Computed values

## Ru4CuGa5 in P4/mmm, No. 123
HSE06 hybrid DFT results
incompressibility: 190 GPa

## SrB2S4 in R-3, No. 148
r2SCAN meta-GGA results
incompressibility: 29 GPa

## Gd4BiSbN4 in P4/mmm, No. 123
r2SCAN meta-GGA results
incompressibility: 44 GPa

## Ba2LiAg3Sn4 in P-4m2, No. 115
PET-OMat-S (machine-learned potential) results
incompressibility: 43 GPa

## In3Al2P4As in Imm2, No. 44
r2SCAN meta-GGA results
incompressibility: 75 GPa

## VPt7 in Fm-3m, No. 225
PET-OMat-S (machine-learned potential) results
incompressibility: 236 GPa

## Ga2As2Se3Te3 in P2/m, No. 10
rVV10 results
incompressibility: 39 GPa

## Cs2NaCrF6 in Fm-3m
MACE-MPA-0 (machine-learned potential) results
incompressibility: 35 GPa

## Na2MgGeS4 in I-42m, No. 121
PET-MAD-S 1.6 (machine-learned potential) results
incompressibility: 34 GPa

## CaZn in Pm-3m
GGA-PBEsol results
incompressibility: 37 GPa

## ZrPd3Ge2Si2 in Pm, No. 6, fixed ZrCo3Ge2Si2 cell
GGA-PBEsol results
incompressibility: 258 GPa

## Kr in Fm-3m, No. 225
vdW-DF3-opt1 results
incompressibility: 5 GPa
expt.: Kr (fcc, Fm-3m): bulk modulus = 3.5 GPa (low temperature)

## PtRh4 in I4/m
SevenNet-0 (machine-learned potential) results
incompressibility: 250 GPa

## AlBSb2 in R3m, No. 160
r2SCAN meta-GGA results
incompressibility: 69 GPa

## C6H8Ga2O4 in P-1
rVV10 results
incompressibility: 28 GPa

## Sr2ZrTiO6 in C2/m, No. 12
SevenNet-0 (machine-learned potential) results
incompressibility: 157 GPa